Within r2SCAN+rVV10, monolayer HfSe2 on graphite is found to have a work per unit area to rigidly separate the interface of 0.289 J m-2, a vertical distance between the monolayer and the surface of 3.547 Å, a WF of the contact of 4.306 eV and a vacuum-level shift ΔE_vac upon sheet adsorption of 0.675 eV. Ir/GaSb(110) was studied in r2SCAN with HSE06 band edges (remark: this method failed a lab check: a barrier's change between two contacts on one III–V crystal; this method failed a lab check: a barrier's change between two nitrides or other such compounds on Si or Ge), where its n-type SBH equals 0.27 eV and its p-type SBH equals 0.26 eV. Within HSE06, a cubic SiGe(110)/cubic Ge(110) heterostructure, coincidence cell 2 (remark: this method missed its lab check) is found to have a hole barrier from the film into the substrate of -0.37 eV and an electron barrier from the substrate into the film of -0.06 eV. CaSi/Si(001), with Sr segregated at the interface was studied in r²SCAN, where its interfacial energy per unit area (γ_int) equals 0.34 J m-2. Within r2SCAN with HSE06 band edges, CoGa3/InGaAs2(001) (remark: this method failed its lab check) is found to have an n-type SBH of -0.03 eV and a p-type SBH of 0.55 eV. the crystalline Ta3NbN4/a-HfO2 interface, with 2 interfacial O atoms per nm² was studied in r²SCAN (remark: a learned potential made the glass; this method failed its lab check), where its effective work function equals 4.073 eV. Within r2SCAN with HSE06 band edges, the Au3Ba/a-Al2O3 interface (remark: a learned potential made the glass; doubtful) is found to have a p-type SBH of 4.913 eV. Within HSE06 + spin-orbit coupling, the Ga0.25Al0.75P–Ga0.0625Al0.9375P heterointerface on a (110) GaP substrate is found to have an electron barrier from the first layer into the second layer of -0.104 eV, a hole barrier from the first layer into the second layer of 0.100 eV, a calculated Eg(first layer) of 2.196 eV and a calculated Eg(second layer) of 2.192 eV. the Hg0.25Mg0.75Se0.0625Te0.9375–MgTe heterointerface on a (001) CdTe substrate was studied in HSE06 + spin-orbit coupling, where its electron barrier from the first layer into the second layer equals 0.829 eV, its hole barrier from the first layer into the second layer equals 0.341 eV, its calculated Eg(first layer) equals 1.765 eV and its calculated Eg(second layer) equals 2.935 eV. Within r2SCAN+rVV10, a cubic Pd3Sn(100)/tetragonal Cu2WS4(001) junction (remark: this method failed a lab check: work of separation) is found to have a work of separation (WoS) of 1.55 J m-2. Within r2SCAN+rVV10, a tetragonal CrO2(110)/hexagonal InN(11-20) junction is found to have a shortest distance across the interface of 2.20 Å and an interface dipole (ID) of 0.93 eV. orthorhombic LaRh(010) deposited on half-Heusler ZrCoBi(100) was studied in r2SCAN+rVV10 with HSE06 band edges (remark: this method failed a lab check: a barrier's change between two metals on one substrate), where its n-type SBH equals 0.35 eV and its p-type SBH equals 0.94 eV. a rhombohedral InSe(0001)/trigonal HfS2(0001) heterostructure was studied in r2SCAN+rVV10 with HSE06 band edges, where its hole barrier from the film into the substrate equals 1.06 eV and its electron barrier from the substrate into the film equals 0.33 eV. Pm-3m AuZn(110) on I4mm BaSrTi2O6(100) [perovskite (110)] was studied in r2SCAN+rVV10 with HSE06 band edges (remark: this method failed a lab check: a barrier's change between two metals on one substrate), where its n-type SBH equals 0.14 eV and its p-type SBH equals 3.16 eV. Within a dielectric-dependent hybrid + spin-orbit coupling, the KTaO3–CaHf0.25Zr0.75O3 heterointerface on a (001) Ba0.5Pb0.5SnO3 substrate is found to have a hole barrier from the first layer into the second layer of 0.502 eV, a calculated Eg(first layer) of 3.540 eV and a calculated Eg(second layer) of 6.083 eV. a body-centered cubic Ag3PO4(110)/cubic ZnGa2O4(110) junction was studied in r2SCAN+rVV10, where its work of separation (WoS) equals 1.33 J m-2, its shortest distance across the interface equals 1.94 Å and its interface dipole (ID) equals -1.53 eV. Within r²SCAN, MoSi2/AlGaN2(0001) is found to have an interfacial energy per unit area (γ_int) of 2.33 J m-2. Within r2SCAN+rVV10, Fm-3m TbAs(100) on P6/mmm YCu5(10-10) is found to have a work of separation (WoS) of 1.67 J m-2, a shortest distance across the interface of 2.72 Å and a CPD of 0.57 eV. Within r2SCAN+rVV10, a hexagonal PtSb(10-10)/cubic ZnS(100) junction (remark: this method failed a lab check: work of separation) is found to have a work of separation (WoS) of 0.76 J m-2. a cubic CaS(100)/anosovite-type Ta3N5(001) heterostructure was studied in r2SCAN+rVV10 with HSE06 band edges, where its hole barrier from the film into the substrate equals -0.32 eV and its electron barrier from the substrate into the film equals 0.84 eV. Within r2SCAN+rVV10 with HSE06 band edges, hexagonal Tb(10-10) deposited on tetragonal SrWO4(001) (remark: this method failed a lab check: a barrier's change between two metals on one substrate; 4f levels left out) is found to have an n-type SBH of 0.68 eV and a p-type SBH of 5.27 eV. Within r2SCAN+rVV10, a L12-ordered CuAu3(111)/monoclinic Te2O5(10-1) junction (remark: this method failed a lab check: work of separation) is found to have a work of separation (WoS) of 0.89 J m-2. a NaCl-type HoS(100)/chalcopyrite CuBS2(110) junction was studied in r2SCAN+rVV10, where its shortest distance across the interface equals 2.59 Å and its interface dipole (ID) equals -2.06 eV. the Cr(110)/ML WS2 contact was studied in r2SCAN+rVV10, where its work per unit area to rigidly separate the interface equals 1.682 J m-2, its vertical distance between the monolayer and the surface equals 2.162 Å, its WF of the contact equals 5.121 eV and its vacuum-level shift ΔE_vac upon sheet adsorption equals -0.556 eV.